MoSnS4, sheet, on the lattice of VSnS4
functional: PBE
⟨d$_{NN}$⟩: 2.445 Å
thickness between the outermost atoms: 2.924 Å
mean bond length between the Mo site and its 6 nearest neighbours: 2.434 Å

In2GaAlO4 (space group P-3m1)
functional: MACE-MPA-0 (machine-learned potential)
formation enthalpy: -1.86 eV per atom

Pt$_{2}$Si$_{2}$Th (space group I4/mmm), ε$_{biax}$ = -2.4% in the (100) plane
functional: r2SCAN
lowest optical phonon frequency at Γ (imaginary shown as negative): 34.36 cm⁻¹

Co$_{4}$RuSi$_{10}$ (space group Immm), ε$_{biax}$ = +1.5% in the (001) plane
functional: LDA
electronic density of states near the Fermi level (within about 0.4 eV): 0.431 states/eV per atom